Task: estimate the r²SCAN+rVV10 result for MnRb2S2Se2Sn [#113].
Answer: formation energy per atom -1.07 eV/atom

Task: estimate the r2SCAN meta-GGA result for BaSc2Te4 [#10].
Answer: formation energy per atom -1.61 eV/atom

Task: estimate the r2SCAN meta-GGA result for spinel CdCr2Se4.
Answer: formation energy per atom -0.84 eV/atom

Q: What does r2SCAN meta-GGA give for Fe5In2Ti6 [#139]?
A: The formation energy per atom is -0.18 eV/atom.